According to GGA-PBE, a neutral Li vacancy (next to 4 In and 4 Li) in Li2PdIn (F-43m) (32-atom cell) has a density of states within about 0.4 eV of the Fermi level of 0.405 states/eV per atom. At the vdW-DF-cx level, Mo3ReSe8 (Pmm2) shows a density of states within about 0.4 eV of the Fermi level of 0.227 states/eV per atom. According to GGA-PBEsol, a neutral H vacancy in ε-HfH2 (I4/mmm) (48-atom cell) has a density of states within about 0.4 eV of the Fermi level of 0.198 states/eV per atom. According to AM05, ZrNbN2 (P-6m2) has a density of states within about 0.4 eV of the Fermi level of 0.390 states/eV per atom. At the vdW-DF2 level, a sheet of AlPS3 (remark: doubtful) shows a density of states within about 0.4 eV of the Fermi level of 0.480 states/eV per atom. At the GGA-PBEsol level, Ga at the Al position (14-fold site) in ZrMn4Al8 (I4/mmm) (doped with 6.25% gallium) shows a density of states within about 0.4 eV of the Fermi level of 0.669 states/eV per atom. At the GGA-PBEsol level, Nb substituting for Zr in ZrTi2N3 (P-3m1) (1 in 4) shows a density of states within about 0.4 eV of the Fermi level of 0.387 states/eV per atom. At the GGA-PBEsol level, a neutral In-site vacancy (site 2 of 5) in Au4In7Sb (Amm2) (24-atom supercell) shows a density of states within about 0.4 eV of the Fermi level of 0.363 states/eV per atom. At the GGA-PBEsol level, Zn at the Al position (next to 8 Al and 4 Ta) in ordered Ta0.5Nb0.5Al3 (P4/mmm) (doped with 4.17% zinc) shows a density of states within about 0.4 eV of the Fermi level of 0.194 states/eV per atom. According to r2SCAN+rVV10+SOC, Ta at the Nb position (next to 4 S and 2 Se) in NbWSSe3 (Pmm2) (1 out of 4) (remark: doubtful: the cells may differ in a second way, such as a distortion that only some of them made, so their differences needn't come from the stated change) has a density of states within about 0.4 eV of the Fermi level of 0.355 states/eV per atom. At the r²SCAN level, a neutral Ni vacancy (site 1 of 3) in Ti4IrNi3Si4 (Pm) (24-atom cell) shows a density of states within about 0.4 eV of the Fermi level of 0.631 states/eV per atom. At the GGA-PBEsol level, Au at the Ag position in Pt2AgZn (P4/mmm) (1 out of 8) shows a density of states within about 0.4 eV of the Fermi level of 0.378 states/eV per atom. According to PBE+D3(BJ), SbGaSe2Te (R3m) has a density of states within about 0.4 eV of the Fermi level of 0.193 states/eV per atom. At the PBE+D3(BJ) level, Sb at the Te position in CdI2-type zirconium(IV) telluride (1 out of 18) shows a density of states within about 0.4 eV of the Fermi level of 0.371 states/eV per atom. According to PBE+D3(BJ), Cl at the S position (next to 3 Nb) in NbWS2Se2 (P3m1) (1 out of 8) has a density of states within about 0.4 eV of the Fermi level of 0.290 states/eV per atom. At the GGA-PBE level, ZrTaVSi6 (P2) shows a density of states within about 0.4 eV of the Fermi level of 0.311 states/eV per atom and an energy of mixing from ZrTa2Si6 and ZrV2Si6 in the C222 structure of 6.579 meV/atom. At the DFT-LDA level, a neutral Si interstitial in fluorite-type CoSi2 (Fm-3m) (24-atom cell) shows a density of states within about 0.4 eV of the Fermi level of 0.208 states/eV per atom. At the GGA-PBE level, SrLaSn8 (Amm2) shows a density of states within about 0.4 eV of the Fermi level of 0.497 states/eV per atom and an energy of mixing from SrSn4 and LaSn4 in the Cmcm structure of -0.780 meV/atom. At the GGA-PBEsol level, a neutral Ag-site vacancy in SrAgNiAs2 (I-4m2) (+2% biaxial strain in the (001) plane, 25-atom supercell) shows a density of states within about 0.4 eV of the Fermi level of 0.472 states/eV per atom. According to revTPSS, ordered Sn0.125Si0.375Ge0.5 (R3m) (remark: doubtful) has a density of states within about 0.4 eV of the Fermi level of 0.085 states/eV per atom. At the r²SCAN level, FeCo8Se8 (Fm-3m) shows a density of states within about 0.4 eV of the Fermi level of 0.523 states/eV per atom. According to GGA-PBE, a neutral Al vacancy in Ga2AlPSb2 (P3m1) (24-atom cell) has a density of states within about 0.4 eV of the Fermi level of 0.286 states/eV per atom. According to GGA-PBEsol, H at the N position (site 1 of 3) in Ta2W3C2N3 (P3m1) (doped with 16.7% hydrogen) has a density of states within about 0.4 eV of the Fermi level of 0.208 states/eV per atom. At the revPBE level, a substitutional Mn dopant in Ag (metallic silver) (1 out of 27) (remark: doubtful: the k-mesh, or the interpolation on it, may be too coarse) shows a density of states within about 0.4 eV of the Fermi level of 0.299 states/eV per atom and a spin polarisation near the Fermi level of -6.53 %. According to GGA-PBE, a neutral Nb antisite on the In site in ScNbInC (P63mc) (32-atom supercell) has a density of states within about 0.4 eV of the Fermi level of 0.526 states/eV per atom. At the GGA-PBE level, a neutral W antisite on the Hf site in ordered Hf0.5Zr0.5W2 (F-43m) (24-atom supercell) shows a density of states within about 0.4 eV of the Fermi level of 0.485 states/eV per atom. According to GGA-PBE, Rh3CuPd2 (P-62m) has a density of states within about 0.4 eV of the Fermi level of 1.641 states/eV per atom, a spin polarisation near the Fermi level of -10.44 %, a largest spin moment on one atom of 0.475 μB and an energy of mixing from RhCu and RhPd in the P-6m2 structure of -6.881 meV/atom. According to r²SCAN, Nb2WCN2 (P3m1) (remark: doubtful) has a density of states within about 0.4 eV of the Fermi level of 0.152 states/eV per atom. According to GGA-PBE, As at the Si position (10-fold site) in RuPdSi4 (R-3m) (doped with 25% arsenic) has a density of states within about 0.4 eV of the Fermi level of 0.365 states/eV per atom. According to GGA-PBEsol, Sb at the Ir position in rutile-type iridium(IV) oxide (doped with 25% antimony) (remark: doubtful: the average over energy may be far from the value at the Fermi level itself, and can even change the other way) has a density of states within about 0.4 eV of the Fermi level of 0.383 states/eV per atom. At the GGA-PBE level, Pb substituting for Zr (site 2 of 3) in HfZr5N6 (P-1) (1 in 10) shows a density of states within about 0.4 eV of the Fermi level of 0.302 states/eV per atom. At the r²SCAN level, a neutral Si vacancy in Li2Ga2SiGe (P-4m2) (24-atom cell) shows a density of states within about 0.4 eV of the Fermi level of 0.124 states/eV per atom.